First-principles data

formula, case, functional, remark, log10 of the backward rate constant in site⁻¹ s⁻¹ at 300 °C and unit coverages
the reaction Ru(C2H4)Cp(CO)2* → RuCp(CO)2* + C2H4* on Ru(10-11), -, harmonic transition-state theory on RPBE//rev-vdW-DF2, DFT didn't follow the whole path, 4.1
decomposition of surface-bound CHC to surface-bound C2 and H on Mo(110) with 14.3 coadsorbed O atoms per nm², lateral cell area: 1.12 nm², harmonic transition-state theory on RPBE//rev-vdW-DF2, "the surface itself rearranges; the layer rearranges into a higher form than its reference, and a lower one may exist; an adsorbed atom has sunk below the surface; the search may have missed a lower arrangement of the layer; no saddle, and the path may rise further", -3.3